First-principles data

crystal, symmetry, case, functional, theoretical band gap [eV]
PbAl2ZrO6, #155, -, QSGW, 4.32
Ti2N2S, #36, "ε = +2% along [001], all other strain components zero", hybrid DFT (HSE06), 2.15
Fe3Pt12Al, #123, +2.25% biaxial strain parallel to (001), HISS, 0.00
Sc4RuNi2Zn, #166, -, HSEsol, 0.00
CrRu2Ir6, #12, +1.6% biaxial strain parallel to (001), HSEsol, 0.00
TiRu7, #225, -, optB86b-vdW, 0.00
Ti2Sn2S5Se3, #156, in the Hf2Sn2S5Se3 lattice, PBE0-1/3, 2.29
bromoform (CHBr3), #173, pressurized to 1.5 GPa, optB88-vdW, 3.64
LiF5, #141, -, hybrid DFT (HSE06), 1.90
Mo3Ru2Cu3, R32, -, DFT (r2SCAN), 0.00
Cs2CuBrCl6, #139, +1.5% [001]/[100] shear strain, hybrid DFT (HSE06), 1.55
Hf4TiMo, Amm2, -, HSE12s, 0.00